Calculations on Cl loss from CuCl(C2H4)⁺ to give Cu(C2H4)⁺ in the gas phase with ωB97M-V//ωB97X-D3(BJ) (remark: not checked against measurements; unsure, as CCSD(T) disagrees; the double hybrid and the other functionals disagree) yield a ΔE_diss(0 K) of 1.51 eV. With ωB97M-V//ωB97X-D3(BJ), we obtain for I loss from ZrCl2I⁺ to give ZrCl2⁺ in the gas phase (remark: not checked against measurements) a ΔE_diss(0 K) of 3.12 eV.